optB88-vdW//r2SCAN+rVV10 gives (benzene)(1,3-cyclohexadiene)ruthenium adsorbed on a full inhibitor layer of acetic acid (bound by AcOH + NH2* → C2H3O2* + NH3; 4.3 per nm²) on a-Si3N4 with 4.3 NH2/nm² and 4.3 NH/nm² (cell footprint 1.16 nm²) (remark: not checked against measurements; one patch of a glass that a learned potential made; the slab has a lower form) an adsorption energy for molecular (undissociated) adsorption, negative if favourable of -1.02 eV.